| Formula | Space group | Method | Result |
|---|---|---|---|
| BaAg2Al5 | Immm | r2SCAN | elastic constant (C44) 37.8 GPa; elastic constant (C55) 37.0 GPa; elastic constant (C66) 53.6 GPa |
| hessite (silver(I) telluride) | - | r2SCAN | elastic constant (C11) 96.4 GPa; elastic constant (C12) 43.2 GPa; elastic constant (C13) 54.4 GPa; elastic constant (C22) 73.5 GPa; elastic constant (C23) 40.7 GPa; elastic constant (C33) 87.4 GPa |